Simulation summary

Crystal; Symmetry; Theory; Result; expt.
TlBO3; C2/c; r2SCAN+rVV10; "mass per unit volume 8.09 g cm⁻³; energy above the lowest-energy combination of other phases 68 meV per atom; E_coh 5.13 eV atom⁻¹"; -
IrHgIn2; P4_2/mnm, #136; r2SCAN+rVV10; "mass per unit volume 11.66 g cm⁻³; energy above the lowest-energy combination of other phases -36 meV per atom; E_coh 3.64 eV atom⁻¹"; -
CuTe; P3m1, #156; r2SCAN meta-GGA; "mass per unit volume 6.56 g cm⁻³; energy above the lowest-energy combination of other phases 29 meV per atom; E_coh 3.14 eV atom⁻¹; DOS at EF 0.51 per eV per atom"; "CuTe (Pmmn): cohesive energy 578 kJ/mol (heats of formation); CuTe (orthorhombic, Pmmn): density 7.09 g/cm³ (298 K)"
PtGaGeSe6; Cm, #8; r2SCAN+D4; "mass per unit volume 7.02 g cm⁻³; energy above the lowest-energy combination of other phases 107 meV per atom; DOS at EF 0.47 per eV per atom"; -
YMgCo4; F-43m, #216; r2SCAN meta-GGA; "mass per unit volume 6.70 g cm⁻³; E_coh 4.19 eV atom⁻¹; DOS at EF 1.075 per eV per atom"; -
LuMoO3; Pnma, #62; r2SCAN meta-GGA; "mass per unit volume 8.94 g cm⁻³; energy above the lowest-energy combination of other phases 133 meV per atom; E_coh 6.43 eV atom⁻¹"; -
CuBSeS; Pna21; r2SCAN meta-GGA; "mass per unit volume 4.99 g cm⁻³; energy above the lowest-energy combination of other phases 42 meV per atom; E_coh 4.19 eV atom⁻¹"; -
LiAg4F5; I4, #79; r2SCAN meta-GGA; "mass per unit volume 6.94 g cm⁻³; energy above the lowest-energy combination of other phases 20 meV per atom; E_coh 3.29 eV atom⁻¹"; -
Hf3AsS3; P6_3/m, #176; r2SCAN meta-GGA; "mass per unit volume 7.28 g cm⁻³; energy above the lowest-energy combination of other phases 80 meV per atom; E_coh 5.91 eV atom⁻¹; DOS at EF 0.58 per eV per atom"; -
AcAl3; P63/mmc; r2SCAN meta-GGA; "mass per unit volume 5.24 g cm⁻³; energy above the lowest-energy combination of other phases -16 meV per atom; E_coh 3.99 eV atom⁻¹; DOS at EF 0.36 per eV per atom"; -
Ag8CdIn7Te8S7I; P1, #1; HSEsol; "mass per unit volume 5.69 g cm⁻³; energy above the lowest-energy combination of other phases 55 meV per atom"; -
CuGa2Ge4O12; C2, #5; r2SCAN+U+rVV10; mass per unit volume 4.95 g cm⁻³; -
InGaTeO6; P321, #150; r2SCAN meta-GGA; "mass per unit volume 6.64 g cm⁻³; energy above the lowest-energy combination of other phases -1 meV per atom; E_coh 4.36 eV atom⁻¹"; -
Zr2Si2SbTe; P4mm, #99; r2SCAN meta-GGA; "mass per unit volume 6.53 g cm⁻³; energy above the lowest-energy combination of other phases 47 meV per atom; E_coh 4.98 eV atom⁻¹; DOS at EF 0.27 per eV per atom"; -
LuHf2ZrN5; Cmc21; r2SCAN meta-GGA; "mass per unit volume 10.29 g cm⁻³; energy above the lowest-energy combination of other phases -22 meV per atom; E_coh 7.11 eV atom⁻¹"; -
Sn4SF6; R3, #146; optB86b-vdW; "mass per unit volume 4.89 g cm⁻³; energy above the lowest-energy combination of other phases 51 meV per atom"; -
TiNb6MoO20; Pm; rev-vdW-DF2; "mass per unit volume 4.36 g cm⁻³; energy above the lowest-energy combination of other phases 41 meV per atom"; -
Ti2CuGa5; P4/mmm; r2SCAN meta-GGA; "mass per unit volume 7.18 g cm⁻³; energy above the lowest-energy combination of other phases -14 meV per atom; E_coh 3.85 eV atom⁻¹; DOS at EF 0.26 per eV per atom"; -
NaTbS2; R-3m, #166; r2SCAN meta-GGA; "mass per unit volume 4.47 g cm⁻³; energy above the lowest-energy combination of other phases -146 meV per atom"; -
NaY3C2; P6_3/mmc, #194; r2SCAN meta-GGA; "mass per unit volume 3.61 g cm⁻³; energy above the lowest-energy combination of other phases 24 meV per atom; E_coh 5.12 eV atom⁻¹; DOS at EF 0.30 per eV per atom"; -
MnFe3SiTe2Cl2; P3m1, #156; r2SCAN meta-GGA; "mass per unit volume 4.84 g cm⁻³; E_coh 3.84 eV atom⁻¹; DOS at EF 0.263 per eV per atom"; -
PbPrO; P4/nmm, #129; r2SCAN meta-GGA; "mass per unit volume 8.53 g cm⁻³; energy above the lowest-energy combination of other phases -40 meV per atom; DOS at EF 0.22 per eV per atom"; -
Na2FeAlO4; C222_1, #20; r2SCAN+U; "mass per unit volume 3.03 g cm⁻³; energy above the lowest-energy combination of other phases 35 meV per atom"; -
UBC; P2_12_12_1, #19; r2SCAN meta-GGA; "mass per unit volume 11.28 g cm⁻³; energy above the lowest-energy combination of other phases 192 meV per atom; E_coh 6.75 eV atom⁻¹; DOS at EF 0.50 per eV per atom"; -